Simulation summary

Formula & Space group & Case & Functional & Remark & Isotropic ¹⁷O HFCC [MHz] & Anisotropic ¹⁷O hyperfine coupling constant b (A∥ = a + 2b) [MHz] & C_Q(¹⁷O) [MHz] & Voronoi atomic spin population ρ [electrons] \\
\hline
polar orthorhombic hafnium oxide & Pca2_1 & (Al(Hf)–N(O)) defect complex, charge -1, spin 1/2, on the O site with 3 Hf at a mean 2.10 Å, about C1 symmetry, nucleus: O with 3 Hf at 2.04 to 2.14 Å, 2.88 Å from the atom with the most spin & PBEsol on HSE06 geometries & the electron may be partly the host's own & -7.13 & -3.77 & 1.70 & 0.023 \\
α-alumina & - & (La(Al)–Zr(Al)) defect complex, charge +2, spin 1/2, about C1 symmetry, nucleus: O with 4 Al at 1.85 to 1.97 Å, 2.58 Å from the atom with the most spin & PBEsol on HSE06 geometries & - & -2.29 & -6.64 & 1.86 & 0.040 \\
monoclinic ZrO2 & P21/c & La on Zr's site next to Ta on Zr's site, charge -1, spin 1/2, about C1 symmetry, nucleus: O with 1 Ta at 2.04 Å and 2 Zr at 2.10 to 2.15 Å, 2.04 Å from the atom with the most spin & PBEsol on HSE06 geometries & - & 3.33 & -2.17 & -1.62 & 0.028 \\